Simulation summary

* Hf-O bond cleavage in Hf(OH)3-OHf(OH)3 by (COOH)2(aq), with Hf(OH)3-OHf(OH)3 as a model cluster for HfO2, microsolvated by 3 extra waters, 1 mol/L etchant, metal binds the entering ligand first: ωB97M-V/SMD//B3LYP-D4 (remark: this method missed its lab check; includes the metal's uptake of water; the metal may hold too few waters; forms with a further bridge, which can be much lower, were left out) Gibbs energy of the first intermediate relative to the separated reactants (with the bond whole and a new group other than water on the metal, 25 °C) -156.9 kJ/mol, Gibbs energy of the second transition state relative to the separated reactants (Hf-O forms, 25 °C) -132.7 kJ/mol, Gibbs energy of the second intermediate relative to the separated reactants (with the bond whole and a new group other than water on the metal, 25 °C) -184.8 kJ/mol, Gibbs energy of the third transition state relative to the separated reactants (Hf-O breaks, 25 °C) -133.0 kJ/mol, Gibbs energy of the product complex relative to the separated reactants (25 °C) -168.7 kJ/mol
* ring opening of SiF2O(SiH2O)2 (a cluster model for strained SiO2) by H3PO4 in water at the Si–O bond of SiF2-O, 3 additional explicit water molecules, 1 M etchant, associative mechanism: LC-ωPBE-D3(BJ)/SMD//B3LYP-D4 (remark: this method missed its lab check) Gibbs energy of the first intermediate relative to the separated reactants (adduct, 25 °C) 24.6 kJ/mol
* H3PO4-assisted Si(NHSiH3)F2-NHSiH3 + H2O reaction (aqueous Si–N cleavage, silicon nitride cluster model), 3 additional explicit water molecules, 1 M etchant, associative mechanism: LC-ωPBE-D3(BJ)/SMD//B3LYP-D4 (remark: this method missed its lab check) Gibbs energy of the first intermediate relative to the separated reactants (adduct, 25 °C) 19.2 kJ/mol
* oxidative attack of H2O2 on the Ge–Si bond of the GeH(OH)2–SiH3 cluster model of SiGe in water, with 3 extra water molecules treated explicitly, 1 mol L⁻¹ etchant, oxidation via a multistep mechanism: ωB97M-V/C-PCM//B3LYP-D4 (remark: this method missed its lab check) Gibbs energy of the first intermediate relative to the separated reactants (with the bond whole, 25 °C) 70.1 kJ/mol